DFT results

ordered Sc0.25Ga0.25Al0.5N (P4mm), uniaxial strain ε = -3% along [100] by HSE06 -> calculated E_g 1.75 eV